Simulation summary

compound  symmetry  case  method  remark  result
Y4AsP2Se  P2/m  -  rev-vdW-DF2  -  calculated E_gap 0.00 eV
FeGa2Si  P6_3/mmc  -2.4% biaxial strain parallel to (0001)  HSE  -  calculated E_gap 0.00 eV
W2Al2S5O3  P1  -  r²SCAN  -  heat of formation -1.32 eV atom⁻¹
YNiAl5  P4/mmm  -  MACE-MPA-0 (machine-learned potential)  -  incompressibility 99 GPa
HfCuP  P-6m2  -  GGA-PBEsol  -  c33 241.4 GPa; c44 117.8 GPa; Voigt-Reuss-Hill Poisson ratio ν_VRH 0.276; longitudinal sound speed in the polycrystalline material 5.378 km s⁻¹; isotropic aggregate VS 2.993 km s⁻¹; Debye temperature from elastic wave velocities 407.2 K
Hf2InC MAX phase  P63/mmc  at 12 GPa  MS0  -  average volume per atom 16.1 Å3/atom
Hf2MoIn  P4/mmm  at a pressure of 6 GPa  r²SCAN  -  frequency of the lowest Γ-point optical mode (negative values denote imaginary frequencies) 98.66 1/cm
Fe2AlSi  P4/mmm  -1.2% biaxial strain parallel to (100)  GGA-PBEsol  without LO-TO splitting  maximum zone-center phonon frequency (no LO-TO splitting) 405 1/cm